Calculated properties

Ruddlesden-Popper HfSr2O4 (I4/mmm), uniaxial strain ∥ [100]: -2% | DFT-PBE | energy relative to the unstrained cell 5.038 meV/atom | uniaxial stress, positive in tension -5.189 GPa
WTi (P21/m), +1.5% (001) biaxial strain | EAM (force field) | energy relative to the unstrained cell 7.772 meV/atom | mean in-plane stress, positive in tension 4.804 GPa